[SOGGA] orthorhombic Cu2InSn (001) surface in Pmmn, 14.2 Å film (remark: doubtful: it includes the strain energy of another functional's geometry): surface energy γ = 1.0 J/m2
[HSE] orthorhombic SnTi5 in Cmmm (remark: doubtful: it includes the strain energy of another functional's geometry): ΔHf = -0.2 eV/atom